DFT results

LAK on r²SCAN geometries run on a-InGaZnO4 at a low density of 5.24 g/cm³, Ga atom (bonded to 4 O; 3.20 Å from the defect) at interstitial H (charge -1; as a hydroxyl; nearest metals Ga at 2.6 Å, In at 2.7 Å, In at 2.7 Å, In at 2.9 Å and Zn at 3.0 Å) (remark: such values missed their lab check; a learned potential made the glass; metals trap two of the electrons, and in HSE06 such forms are almost never as stable as charge +1; includes a lasting rearrangement of the glass) finished: NQCC C_Q for Ga-71 = -14.5 MHz
LAK on r²SCAN geometries run on amorphous Ga2O3, Ga atom (with a share of the trapped electrons; neighbours O at 1.91, 2.03, 2.05 and 2.11 Å; nearest metal Ga at 2.41 Å; 4.09 Å from the defect) at interstitial H (charge -1; as a hydroxyl; nearest metals Ga at 2.5 Å, Ga at 2.6 Å, Ga at 2.6 Å, Ga at 2.7 Å and Ga at 3.0 Å) (remark: such values missed their lab check; a learned potential made the glass; metals trap two of the electrons, and in HSE06 such forms are almost never as stable as charge +1) finished: NQCC C_Q for Ga-71 = -24.9 MHz, ηQ = 0.23
r2SCAN run on amorphous In-Ga-Zn-O (In:Ga:Zn = 2:1:1), Ga atom (bonded to 5 O at 1.86 to 2.10 Å), non-defective cell, melt-quench realization 2 (remark: such values missed their lab check; a learned potential made the glass) finished: NQCC C_Q for Ga-71 = -14.8 MHz, ηQ = 0.69